Calculations on an O vacancy next to Mg-site B (VO–BMg) in MgO (magnesium monoxide) (charge 0, spin 1/2, about Cs symmetry, nucleus: Mg with 5 O at 2.04 to 2.11 Å, 3.9 Å from the atom with the most spin) with HSE06 (remark: the isotropic part lacks core polarization) yield an isotropic hyperfine constant a(²⁵Mg) of -25.7 MHz and an anisotropic ²⁵Mg hyperfine coupling constant b (A∥ = a + 2b) of -1.61 MHz.

With PBEsol on HSE06 geometries, we obtain for Al-site Mg (MgAl) in theta-aluminum(III) oxide (charge 0, spin 1/2, on the Al site with 6 O at a mean 1.93 Å, about C1 symmetry, nucleus: Mg with 6 O at 1.96 to 2.12 Å, part of the defect, 2.12 Å from the atom with the most spin) (remark: HSE06, which gave the structure, may spread the hole too far; the isotropic part lacks core polarization) an isotropic hyperfine constant a(²⁵Mg) of 1.46 MHz and an anisotropic ²⁵Mg hyperfine coupling constant b (A∥ = a + 2b) of -0.11 MHz.

Calculations on Al-site Sc next to Al-site Mg (ScAl–MgAl) in AlN (aluminium nitride) (charge 0, spin 1/2, about Cs symmetry, nucleus: Mg with 4 N at 1.99 to 2.21 Å, part of the defect, 2.21 Å from the atom with the most spin) with DD-PBE0 on HSE06 geometries (remark: the isotropic part lacks core polarization) yield an isotropic hyperfine constant a(²⁵Mg) of 9.27 MHz and an anisotropic ²⁵Mg hyperfine coupling constant b (A∥ = a + 2b) of -1.77 MHz.